{"compound": "amorphous SiO2 bearing free OH, reconstructed and then loaded with 5.5 HF per square nanometre", "system": "recoil ejection of HF from the surface, centre-of-mass kick of 1.144 eV on HF away from the surface along its normal, not covalently bonded, F lying 2.78 Å below the highest atom, 1.45 nm² cell, 0 K, single run", "method": "r2SCAN molecular dynamics", "remark": "may be off, as the trajectory didn't conserve energy well; a learned potential made the glass", "vertical displacement of HF at 134.8 fs [Å]": 3.51, "vertical displacement of HF at 163.3 fs [Å]": 4.00, "vertical displacement of HF at 197.8 fs [Å]": 4.51}